Calculations on Cs3PdH5 in P4/mbm with DFT-r2SCAN yield a ΔE_f of -0.33 eV per atom. Calculations on ScNi₃H in Pm-3m, No. 221 with DFT-r2SCAN yield a ΔE_f of -0.34 eV per atom. With r²SCAN+rVV10, we obtain for Sc₃BBi in Pm-3m, No. 221 a ΔE_f of -0.67 eV per atom. Calculations on CaPtSi3 in I4mm with DFT-r2SCAN yield a ΔE_f of -0.68 eV per atom.